Q: What does rVV10 give for LaFClI (space group R3m, No. 160)?
A: The volume is 27.7 Å³ per atom.

Q: What does rSCAN give for ZrCuSn (space group P-6m2, No. 187)?
A: The volume is 18.8 Å³ per atom.

Task: estimate the PBEsol result for In2NP (space group P3m1, No. 156) (+0.75% biaxial strain parallel to (0001)).
Answer: lowest optical phonon at the zone centre (negative if imaginary) 40.28 cm⁻¹

Task: estimate the evGW0@r2SCAN result for Sr4O3 (space group P-43m, No. 215).
Answer: calculated band gap 0.98 eV